AgBi3Pd4Sr2 (P-4m2, No. 115) / r²SCAN+rVV10 / wavelength (dip in reflectance): 720 nm / reflectance (dip in reflectance): 48 %
Cs7NbIn3As5 (P-1) / r²SCAN+rVV10 / electrons per atom (filled shells, As 4s): 1.7 / band centre from the valence band top (filled shells, As 4s): -9.87 eV / electrons per atom (filled shells, As 4p): 4.1 / band centre from the valence band top (filled shells, As 4p): -1.69 eV